Calculated properties

## low-density non-crystalline InGaZnO4 (mass density 5.53 g/cm³), Ga atom (neighbours O at 1.81, 1.82, 1.85 and 1.86 Å; nearest metal Ga at 3.08 Å; 3.98 Å from the defect) at an O vacancy holding one H (charge 0; as H on metal; the missing O was bonded to 1 Ga and 2 Zn; nearest metals Zn at 1.6 Å, Zn at 1.8 Å, Ga at 2.2 Å, Zn at 3.3 Å and Ga at 3.3 Å)
HSE06 on r2SCAN geometries results
remark: not checked against measurements; a learned potential made the glass; this method's Ga and In couplings were 30 to 70% too small in two measured radicals; the isotropic part lacks core polarization; this form is never the stable one in HSE06
isotropic ⁶⁹Ga hyperfine coupling: 80.2 MHz
principal ⁶⁹Ga hyperfine value (smallest in size): 76.7 MHz
principal ⁶⁹Ga hyperfine value (middle in size): 76.9 MHz
principal ⁶⁹Ga hyperfine value (largest in size): 87.0 MHz